DFT results

We ran r2SCAN+rVV10//rev-vdW-DF2 on Ir(CH2CHCH2)(CO)3* → Ir(CH2CCH2)(CO)3* + H* on Ir(211) (remark: the same calculation in rev-vdW-DF2 missed its lab check; it probably has a faster way to split) and found that its E_TS − E_IS, with the adsorbed reactant as initial state is 0.02 eV and its E_TS relative to the gas-phase reactant is -4.69 eV.
When perovskite-type SrTiO3 (commensurate (001) film on LaNiO3, space group I4cm, indexed on the pseudocubic cell with a ≤ b) is calculated with r2SCAN+rVV10 (remark: this method missed its lab check; the cell is polar, so this may be a frozen ferroelectric's response; r2SCAN+rVV10 missed a lab check of how strain shifts anatase's soft mode; omits the quantum motion that keeps real SrTiO3 non-polar), the frequency of the a-polarised soft phonon is 155 cm^-1, the frequency of the soft mode polarized along b is 155 cm^-1, the c-axis soft-mode frequency is 144 cm^-1, the relative weight of the soft mode in the phonon part of the permittivity (E ∥ a) is 0.17, the Δε_soft/ε_ion along b is 0.17 and the soft-mode share of the c-axis lattice permittivity is 0.30.
When polar orthorhombic (Pca21) HfO2 with Si on 6.25% of the cation sites ((001) film at -2% biaxial strain, one quasi-random Hf30Si2O64 cell) is calculated with r2SCAN (remark: not checked against measurements), the lattice constant a is 5.192 angstrom, the lattice constant b is 4.897 angstrom and the lattice constant c is 5.096 angstrom.
We ran HSE06 on arsenic substituting for silicon paired with phosphorus substituting for silicon in quartz (O2Si) [P3_221] (charge +1, spin 1/2, about C1 symmetry, nucleus: O with 1 P at 1.53 Å and 1 Si at 1.66 Å, 4.32 Å from the atom with the most spin) (remark: this charge is never the stable one) and found that its N_p↑ − N_p↓ in the atom's PAW sphere is 0.015 electrons.
When a surface Al atom (bonded to 3 N, and to F of the adsorbate; 0.1 Å below the adsorbate-free surface's top heavy atom; one of 2 alike) beside reacted SiF4 (split into F3Si (on Al and N) and F (on Al)) on bare AlN(10-10) surface (adsorbed at an areal density of 1.08/nm²) is calculated with HSE06 ΔSCF on r2SCAN+rVV10 geometries (remark: its lab check passed, but had no case like this; its calibration, in a metal, may not carry over; other products may be lower), the binding energy E_b of the aluminum 2p3/2 level with respect to the vacuum level of the surface without adsorbates (calibrated to one measured line) is 78.33 eV.
When SiH3I* -> SiH2I* + H* on IrSi(011) with Si termination, in the b < a < c setting is calculated with rev-vdW-DF2 (remark: not checked against measurements), the ΔE_r (each adsorbed species calculated separately) is -1.71 eV.
When an inhibitor layer of ethanol (bound by EtOH → C2H5O* + ½ H2) on clean tungsten (110) surface (1.48 nm² of surface per supercell) is calculated with RPBE//r2SCAN+rVV10 (remark: r2SCAN+rVV10 missed its lab check on layers' densities and losses), the saturated surface coverage, with filling stopped when sites run out or the energy gain per further molecule is more than 1.2 eV below that of the first is 6.1 molecules per nm².
We ran r2SCAN+rVV10 on Cl on S's site with added H near the interface of amorphous HfO2 on monolayer MoS2 (1.3 Å inside the MoS2 monolayer, measured from interface 1) (remark: one site in one model; the same calculation in HSE06 missed its lab check) and found that its +2/+1 transition energy above the valence-band top of single-layer MoS2 is 1.35 eV and its +1/0 transition energy above the valence-band top of single-layer MoS2 is 1.69 eV.
When an O atom (bonded to 4 Zn; 3.38 Å from the defect) at an O vacancy (charge 0; the missing O was bonded to 1 Ga and 2 Zn; nearest metals Ga at 1.5 Å, Zn at 1.7 Å, Zn at 1.7 Å, Zn at 3.4 Å and Zn at 3.4 Å) in amorphous mixed oxide of indium, gallium and zinc in the atomic proportions 1:1:4 is calculated with LAK on r2SCAN geometries (remark: such values missed their lab check; a learned potential made the glass), the ¹⁷O NMR quadrupolar coupling parameter C_Q is -2.16 MHz.
We ran ωB97M-V//r2SCAN+rVV10 on the reaction SiHCl(g) → SiHCl* (addition to dangling bonds; the Si atom bridges the two sites) at the two atoms of one dimer (bare Ge and bare Ge) on otherwise H-covered Si(001)-2×1 (2.36 nm² cell) (remark: r2SCAN+rVV10 missed its lab check on barriers; a barrierless path may exist; other bonds change too) and found that its activation energy for the back reaction is 0.14 eV.
We ran PBEsol on r2SCAN+rVV10 geometries on Zr_Al at the 180° domain wall parallel to (21-30) in hexagonal wurtzite AlN (kinked IDB*, kink spacing 2½ cells, migrating by kink motion, charge state +1, one defect per 82 Å² of wall) (remark: not checked against measurements; uncorrected for its images' field, which can attract the wall) and found that its binding energy of the defect to the domain wall, positive for attraction is 0.075 eV and its absolute energy difference between the two domains is 0.000 eV.
When the reaction AlClI* → AlCl* + I* on Al/Co-terminated CoAl(110) is calculated with harmonic transition-state theory on r2SCAN+rVV10//rev-vdW-DF2 (remark: the same calculation in rev-vdW-DF2 missed its lab check on barriers; the slab's lower magnetic state isn't used), the lg(k_rev/s⁻¹) at 300 °C, site-normalised, unit coverages is 9.2.
When SiH2Cl2 adsorbed on bare β-Si3N4(0001) (coverage 0.67 per nm², intact) is calculated with rev-vdW-DF2//r2SCAN+rVV10 (remark: not checked against measurements; partly dissociated, with a bond stretched by over 18%; the surface is metastable, as it has a lower form; at best metastable, as a reacted form is lower in r2SCAN+rVV10), the adsorbate binding energy E_b (more negative = stronger binding) is -3.19 eV.
We ran non-spin-polarized r2SCAN+rVV10//rev-vdW-DF2 on the reaction Ta(HF)NF* → TaNF* + HF* on ε-TaN(10-11) (remark: the same calculation in rev-vdW-DF2 missed its lab check; these minima needn't be the lowest) and found that its forward E_b with the local minimum just ahead of the TS on the path as initial state is 0.154 eV and its activation energy for the back reaction from the local minimum just after the saddle point is 0.355 eV.
We ran ωB97X-D3(BJ) on the product complex of the vapor-phase ligand redistribution ZrCl4 + Al(CH3)3 → Zr(CH3)Cl3 + Al(CH3)2Cl (calculated as a singlet) and found that its r_Al–Cl (bond formed during the reaction) is 2.29 angstrom and its Al-Cl MBO (bond formed on reaction) is 0.60.
We ran rev-vdW-DF2 on subsurface interstitial F under the Al-terminated γ-TiAl(110) surface (indices of the four-atom cell, 1.5 F atoms/nm², most stable site up to 2.15 Å deep) and found that its frequency ν of the softest of the three localized F modes with the host held fixed is 321 cm^-1, its middle of the three vibrational frequencies of F (host atoms fixed) is 340 cm^-1 and its ν_max(F) (highest of 3 modes, fixed host) is 371 cm^-1.
We ran rev-vdW-DF2 on solid Al2(C6H12NO)2(Me)4 (C6H12NO has SMILES CC([O-])=NC(C)(C)C) (molecular crystal, space group C2) and found that its shortest Al···C contact between neighbouring molecules is 4.12 angstrom.
When Mo(C6H6)2 adsorbed on a full inhibitor layer of bis(dimethylamino)dimethylsilane (bound by SiMe2(NMe2)2 + H* → SiC4H12N* + C2H7N; 1.8 per nm²) on amorphous Al2O3 with 7.2×10¹⁴ OH/cm² (1.11 nm² of surface per supercell) is calculated with transition-state theory on HSE06-D3(BJ)//r2SCAN+rVV10 (remark: not checked against measurements; a structure isn't fully relaxed; one patch of a glass that a learned potential made; the slab has a lower form; with estimated vibrations), the Arrhenius activation energy of molecular desorption at 250 °C is 0.55 eV, the log10(k_des/s⁻¹) for molecular desorption at 150 °C is 9.9, the log10(k_des/s⁻¹) for molecular desorption at 250 °C is 11.1 and the log10(k_des/s⁻¹) for molecular desorption at 350 °C is 12.0.
When C/Rh(211) adlayer system with atomic C (slab area 1.07 × 10⁻¹⁴ cm² per cell) is calculated with rev-vdW-DF2 (remark: the surface itself rearranges; lies above a mixture of thinner and denser layers in rev-vdW-DF2), the Φ at 15.0 adsorbates per nm² is 5.65 eV and the mean Bader partial charge summed over each adsorbate, at 15.0 adsorbates per square nanometer is -0.41 e.
When the protonolysis reaction PtCl2(CO)2 + (CH3)3CNH2 → Pt((CH3)3CNH)Cl(CO)2 + HCl in the gas phase is calculated with ωB97X-D3(BJ), the Δ_rS(298 K, 1 bar) is -32.1 J/(mol K) and the zero-point vibrational energy contribution to the heat of reaction is -11.0 kJ/mol.
We ran ωB97M-V//ωB97X-D3(BJ) on InCl(NiPr2)⁻ formation by electron attachment to gas-phase InCl2(NiPr2) with loss of a neutral chlorine atom (remark: not checked against measurements) and found that its thermochemical reaction threshold ΔE(0 K) is 1.31 eV.
We ran r2SCAN ΔSCF on r2SCAN+rVV10 geometries on a surface Hf atom (bonded to 6 O and H; 1.6 Å below the adsorbate-free surface's top heavy atom) beside reacted SiH3Cl (split into SiH3 (on Hf and O) and Cl (on Hf)) on monoclinic HfO2(-111) hydroxylated to 2.3 bridged and 2.3 terminal OH groups/nm² (adsorbed at an areal density of 0.76/nm²) (remark: its lab check passed, but had no case like this; other products may be lower; less sure for a transition metal in a compound) and found that its hafnium 4f7/2 core-electron binding energy shift (ΔCEBE) from the same level in the substrate is 0.18 eV, its Hf 4f7/2 CLS in the initial-state approximation, relative to the substrate peak is 0.10 eV and its core-hole screening contribution to the Hf 4f7/2 BE shift relative to the substrate signal is 0.08 eV.
We ran scalar-relativistic ωB97M-V on a free pair of neutral cadmium and rhenium atoms (most stable electronic state found, E = 0 for the dissociated atoms) (remark: not checked against measurements) and found that its pair interaction energy at an interatomic distance of 0.9 Å is 432.2 eV and its pair interaction energy at an interatomic distance of 1 Å is 268.6 eV.
We ran r2SCAN on r2SCAN+rVV10 geometries on a C atom (bonded to H, 2 C and Co; one of 5 alike) of intact adsorbed CoCp2 on adsorbate-free Mo(110) (adsorbed at an areal density of 0.89/nm²) (remark: partly dissociated, with a bond stretched by over 18%) and found that its Bader charge on C in the ground state is -0.19 e, its C Bader charge (core-hole state, incl. hole charge) is -1.23 e, its increase in the adsorbate's Bader electron population with the core hole (an overestimate of the charge transfer) is 0.82 and its initial-state ΔBE(C 1s) range across like atoms (max − min) is 0.43 eV.
When gaseous Pb(OH)3 is calculated with PBE0-D3(BJ), the permanent dipole moment is 2.07 D, the E(HOMO) is -7.47 eV, the theoretical frontier orbital energy gap is 2.76 eV, the ZPE is 97.7 kJ/mol, the molar entropy under standard conditions of pressure, 298 K is 369 J/(mol K) and the strongest IR band position (harmonic) is 3854 cm^-1.
We ran HSE06 on r2SCAN geometries on an O atom (bonded to 4 In; 3.08 Å from the defect) at an O vacancy holding one H (charge +1; as H on metal; the missing O was bonded to 2 In and 1 Ga; nearest metals In at 1.9 Å, In at 2.1 Å, Ga at 2.6 Å, Ga at 3.1 Å and Ga at 3.3 Å) in a-In-Ga-O (cation ratio In:Ga = 2:1) (remark: such values missed their lab check; a learned potential made the glass) and found that its ¹⁷O NMR quadrupolar coupling parameter C_Q is 1.82 MHz.
When a surface Ti atom (bonded to 8 Si, and to S of the adsorbate; level with the adsorbate-free surface's top heavy atom) beside intact adsorbed H2S on TiSi2(001) (Strukturbericht C54, clean surface) (adsorbed at an areal density of 0.64/nm²) is calculated with RPBE ΔSCF on r2SCAN+rVV10 geometries (remark: its lab check passed, but had no case like this; the thin slab distorts; the surface is metastable, as it has a lower form; its calibration, in a metal, may not carry over; at best metastable, as a reacted form is lower), the Ti 2p3/2 binding energy (referenced to the Fermi level, calibrated to one measured line) is 453.85 eV.
We ran HSE06 on r2SCAN geometries on an O atom (bonded to 2 In and 2 Ga; 2.85 Å from the defect) at an O vacancy holding one H (charge +1; as H on metal; the missing O was bonded to 2 In and 1 Zn; nearest metals In at 2.1 Å, In at 2.1 Å, Zn at 2.7 Å, Zn at 3.6 Å and Zn at 3.6 Å) in low-density amorphous structure of InGaZnO4 at 5.53 grams per cubic centimetre (remark: such values missed their lab check; a learned potential made the glass; the sign means little, as η is near 1) and found that its ¹⁷O NMR quadrupolar coupling parameter C_Q is -2.58 MHz.
When the band of the bend of SiH bonded to three Si (the higher in wavenumber of 2 such; 2 modes per cell) at the reacting site after the step Si2H6(g) → SiH3* + SiH3* (at two bonded surface atoms (bare Ge and bare Ge)) on H/Si(110) (H-capped everywhere but the reacting site) (computational cell 1.3 nm² in area) is calculated with r2SCAN+rVV10 (remark: the product may have lower forms), the position of the band's lowest-lying mode in the harmonic approximation is 654 cm^-1 and the highest harmonic frequency in the band is 659 cm^-1.
We ran r2SCAN+rVV10 on wurtzite GaN with Sb on 4.17% of the cation sites (stress-free, one quasi-random Ga46Sb2N48 cell) and found that its average Z*_Born(Ga) for directions perpendicular to c is 2.67 e, its mean Z*_33 of Ga (3 ∥ c) is 2.81 e, its average Z*_Born(Sb) for directions perpendicular to c is 2.90 e, its mean Z*_33 of Sb (3 ∥ c) is 3.35 e, its average Z*_Born(N) for directions perpendicular to c is -2.68 e and its mean Z*_33 of N (3 ∥ c) is -2.83 e.
We ran B3LYP-D4/C-PCM on the fourth transition state in the aqueous cleavage of the Si-N bond of Si(NH2)2(OH)-NHSiH3 (a cluster model of silicon nitride) by water (helped by ethylenediamine) (3 further explicit waters, etchant at 1 mol/L, associative path; at this point: Si-N breaks) and found that its Si–N_LG distance (LG: leaving group) is 2.500 angstrom and its magnitude of the unstable-mode frequency is 133 cm^-1.
We ran HSE06 ΔSCF on r2SCAN geometries on a Ga atom (neighbours O at 1.88, 1.89, 1.91, 1.96 and 2.19 Å; nearest metal Zn at 2.94 Å) in amorphous mixed oxide of indium, gallium and zinc in the atomic proportions 2:1:1 (undefected host, quenched structure no. 5) (remark: not checked against measurements; a learned potential made the glass) and found that its XPS chemical shift ΔE_b of the Ga 2p level relative to its mean in the defect-free film is -0.22 eV.